formula, symmetry, case, theory, "distance from the Pt atom to its nearest neighbour, S (charge +2) [Å]", "distance from the Pt atom to its nearest neighbour, S (charge +1) [Å]", "distance from the Pt atom to its nearest neighbour, S (charge 0) [Å]"
zinc-blende CdS, F-43m, interstitial Pt, hybrid DFT (HSE06), 2.46, 2.23, 2.28